beta-MnO₂ (P4₂/mnm, No. 136), at 300 K by r²SCAN+U => 90% thermal conductivity accumulation frequency at 100 nm grain size 354 cm⁻¹
LaIr₃Pd₂ (P6/mmm, No. 191), 193Ir nuclear gamma resonance (NGR) spectrum by r²SCAN => quadrupole splitting (QS) at the Ir site -1.86 mm/s, electric field gradient V_zz at Ir -12.0 ×10²¹ V/m², EFG asymmetry (Ir) 0.08
BaTaF₇ (Pa-3, No. 205), Hf_Ta defect, in the growth that favours it most by r²SCAN with HSE06 band edges => formation energy at the VBM for charge state 0 1.74 eV, formation energy at the VBM for charge state -1 3.57 eV
amorphous Hf₃₃.₃₃O₆₆.₆₇ (at.%), Pd_Hf defect, mean over sites by r²SCAN (remark: the same calculation in HSE06 failed its lab check; a learned potential made the glass) => E(-2/-1) - E_VBM 1.36 eV, E(-3/-2) - E_VBM 2.72 eV, E(-4/-3) - E_VBM 2.87 eV
CsCOF₃ (P2₁/c, No. 14), hole transport by r²SCAN+SOC (remark: The holes are so heavy that they may hop rather than move in bands, which the calculation assumes) => max. power factor/τ (T = 900 K) 1.8 ×10¹⁰ W/(m K² s)
Ba₆SnNb₄O₁₈ (R-3m, No. 166), Sb_Sn defect, in the growth that favours it most by r²SCAN with HSE06 band edges => defect formation enthalpy with the Fermi energy at midgap -0.74 eV
BaIrAl₂ (Cmcm, No. 63) by r²SCAN => magnitude of C_Q(Ir) 496 MHz, maximum iridium nuclear quadrupole resonance (NQR) frequency 248 MHz
Ti₂Fe₃ (I4/mmm, No. 139) by r²SCAN+SOC => MAE/V 0.27 MJ/m³, magnetic anisotropy ΔE 0.036 meV per magnetic atom, μ₀H_a 1.0 T, magnetic hardness parameter κ 0.86, upper bound on (BH)_max 90 kJ/m³
BaAgBiSe3 (P21/m) by r²SCAN+SOC (remark: The undoped crystal's own electrons and holes change the coefficient by 10 μV/K or more up to 10¹⁸ per cm³ at 600 K and up to 10¹⁹ at 900 K, and the second set's often at heavier doping and lower temperature too. Those values, of which some even have their sign reversed, hang on the gap, and on giving electrons and holes the same relaxation time. r2SCAN usually makes a gap too narrow. HSE06 gives these bands a gap of 1.00 eV) => intrinsic S(300 K) along the σ_max axis -538 μV/K, zero-doping Seebeck coefficient at 300 K in the second most conductive principal direction -963 μV/K
AuCrSnS3 (Cmcm), 197Au Mössbauer spectrum by r²SCAN => quadrupole splitting (QS) at the Au site -4.40 mm/s, electric field gradient V_zz at Au -41.4 ×10²¹ V/m², EFG asymmetry (Au) 0.12
Cu2CdGeTe2Se2 (Fmm2), F on Te's site by HSE06 => E(-1/+1) - E_VBM 0.45 eV, E_CBM - E(-1/+1) 0.16 eV
Y₅Ir₃ (P6₃/mcm, No. 193), 193Ir nuclear gamma resonance (NGR) spectrum by r²SCAN => quadrupole splitting (QS) at the Ir site -2.13 mm/s, electric field gradient V_zz at Ir -12.1 ×10²¹ V/m², EFG asymmetry (Ir) 0.96
KCuZrSe₃ (Cmcm), Sm substitutional on Cu by HSE06 (remark: further charges may be stable; 4f levels left out) => E(+1/+2) - E_VBM 1.00 eV, E_CBM - E(+1/+2) 0.02 eV
PaS2Cl (Cmcm) by r²SCAN+rVV10 shifted to the HSE06 gap => absorption threshold for vertical transitions at α = 10 μm⁻¹ 2.32 eV, direct-transition absorption coefficient α(589 nm) 9.8 per μm
CoIr₃ (Pm-3m, No. 221) by r²SCAN+SOC => orbital magnetic moment of cobalt with spins along the a axis 0.055 μB, Co orbital moment for magnetization along the b axis 0.053 μB
MgIn₂Se₄ (R-3m, No. 166) by HSE06+SOC => Seebeck coefficient at zero doping and 600 K with 1/τ(E) ∝ DOS(E) -969 μV/K
Sc4AuInC2 (P-6m2) by r²SCAN => electric field gradient V_zz at Au 5.55 ×10²¹ V/m², EFG asymmetry (Au) 0.00, magnitude of C_Q(Au) 73.4 MHz, maximum gold nuclear quadrupole resonance (NQR) frequency 36.7 MHz
WNi₈Pt₃ (Pm, No. 6) by r²SCAN => EFG asymmetry (W) 0.33
Bi₃SbTe₆ (R-3m, No. 166), I_Te defect, site 3a at 0 0 0 by HSE06 (remark: further charges may be stable) => E(0/+1) - E_VBM 0.74 eV
FeRh₄Ir₄ (I4/mmm, No. 139) by r²SCAN+SOC => MAE/V 5.84 MJ/m³, magnetic anisotropy ΔE 4.5 meV per magnetic atom
AgBiSeS (P6₃mc, No. 186) by r²SCAN+SOC (remark: The undoped crystal's own electrons and holes change the coefficient by 10 μV/K or more up to 10¹⁹ per cm³ at 600 K and up to 10²⁰ at 900 K, and the second set's often at heavier doping and lower temperature too. Those values, of which some even have their sign reversed, hang on the gap, and on giving electrons and holes the same relaxation time. r2SCAN usually makes a gap too narrow. HSE06 gives these bands a gap of 0.85 eV) => ratio of electrical conductivity to relaxation time at 300 K without doping 5.5e-05 ×10¹⁸ per Ω m s
Fe₃Rh₄Ir (Pmma, No. 51), 193Ir nuclear gamma resonance (NGR) spectrum by r²SCAN => quadrupole splitting (QS) at the Ir site -0.73 mm/s, electric field gradient V_zz at Ir -4.45 ×10²¹ V/m², EFG asymmetry (Ir) 0.64
SrCaZnSbAs (Cmc2₁, No. 36) by r²SCAN+SOC (remark: The undoped crystal's own electrons and holes change the coefficient by 10 μV/K or more up to 10¹⁸ per cm³ at 900 K, and the second set's often at heavier doping and lower temperature too. Those values hang on the gap, and on giving electrons and holes the same relaxation time. r2SCAN usually makes a gap too narrow. HSE06 gives these bands a gap of 0.83 eV) => Seebeck coefficient S of the undoped material at 300 K 60 μV/K
Cu₂CdSnTe₃S (Cm, No. 8) by r²SCAN+rVV10 => u_rms(Cu) along a at 298 K 0.138 Å, root mean square displacement (RMSD) of Cu along the crystallographic b axis at 298 K 0.138 Å, u_rms of Cu along c at 298 K 0.141 Å, u_rms(Cd) along a at 298 K 0.134 Å, root mean square displacement (RMSD) of Cd along the crystallographic b axis at 298 K 0.136 Å, u_rms of Cd along c at 298 K 0.135 Å
Ti₅Au₂C₃ (R-3m, No. 166) by r²SCAN => electric field gradient V_zz at Au -32.5 ×10²¹ V/m², EFG asymmetry (Au) 0.00, magnitude of C_Q(Au) 430 MHz, maximum gold nuclear quadrupole resonance (NQR) frequency 215 MHz
KLiMnO₂ (C2/m, No. 12) by r²SCAN+SOC => orbital moment of Mn with magnetisation in the [1 0.09 0.58] direction 0.002 μB, orbital moment of Mn with magnetisation in the [−0.01 1 0.05] direction 0.001 μB
Na₂LiRhH₄ (Cmcm, No. 63) by r²SCAN shifted to the HSE06 gap => refractive index at 589 nm 1.92
Ba₂Si (Pnma, No. 62), hole transport by HSE06+SOC => thermopower at 900 K for a doping level of 1e+18 cm⁻³ -23 μV/K
Rb₂AuSb (Cmcm, No. 63) by r²SCAN+rVV10 => magnitude of C_Q(Au) 658 MHz, maximum gold nuclear quadrupole resonance (NQR) frequency 329 MHz
Ba4AgSn (C2/c) by r²SCAN => electric field gradient V_zz at Ag 10.7 ×10²¹ V/m², EFG asymmetry (Ag) 0.43, electric field gradient V_zz at Sn 6.68 ×10²¹ V/m², EFG asymmetry (Sn) 0.20
BaZrO3 (I4/mcm), La on Ba's site, in the growth that favours it most by r²SCAN with HSE06 band edges (remark: further charges may be stable) => defect formation enthalpy with the Fermi energy at midgap -1.42 eV
Cs₄PaO₅ (I4, No. 79) by HSE06 => maximum absolute local magnetic moment on O (atomic-sphere integration) 0.32 μB